{"formula": "one tantalum atom replacing a host atom in the outermost atomic plane of the stepped (211) face of iridium", "xc": "rev-vdW-DF2", "remark": "this method missed its lab check on pure metals", "substitution energy (Ta taken from solid Ta, Ir returned to solid Ir) [eV]": -1.71, "segregation energy (from the like site 4.6 Å deep, negative if this site is favored) [eV]": 0.29}